DFT results

Q: What does optB88-vdW give for Mg8RuRh3Ir2Au2 in Pm (remark: doubtful: it includes the strain energy of another functional's geometry)?
A: The formation energy referenced to the R-3m phases of Mg4Rh2IrAu and Mg4Ru2IrAu is 0.623 meV/atom.